{"compound": "Si(100)-(2×1), with one H on each dimer atom", "system": "etch step (*O)2(*SiH)SiH + HCl(g) → (*O)(*SiH)SiHCl + *OH (HCl breaking the Si-O back bond; O inserted in two of its back bonds), 1.18 nm² cell", "method": "HSE06-D3(BJ)//r²SCAN+rVV10 with a ωB97M-V cluster correction", "remark": "r2SCAN+rVV10 missed its lab check on barriers", "reaction barrier measured from the adsorbed initial state [eV]": 0.69, "transition state energy ETS referenced to the free reactants [eV]": 0.41, "ΔE‡_rev [eV]": 0.50, "overall barrier height (largest energy of any state relative to any preceding state) [eV]": 0.69}
{"compound": "gas-phase reaction Al2(CH3)6 → 2 Al(CH3)3", "method": "CCSD(T)//PBE0-D3(BJ)", "remark": "not checked against measurements", "ΔH_diss at 298 K [kJ/mol]": 85.3}
{"compound": "low quartz (SiO2)", "system": "substitutional C on the O site adjacent to substitutional Mg on the Si site, charge 0, spin 1, about C1 symmetry, nucleus: Si with 4 O at 1.59 to 1.69 Å, 2.75 Å from the atom with the most spin", "method": "DD-PBE0 on HSE06 geometries", "remark": "the ground state is unsure", "site spin magnetisation (Voronoi-cell integration) [electrons]": 0.017}
{"compound": "AlN", "space_group": "P63mc", "system": "P_N at the (10-10) IDB* inversion domain boundary, defect charge of 0", "method": "PBEsol on r²SCAN geometries", "remark": "not checked against measurements", "segregation energy at the site closest to the fault plane (negative = bound) [eV]": 0.082, "ΔE_seg (most favorable site near the fault, negative = segregation favored) [eV]": -0.026}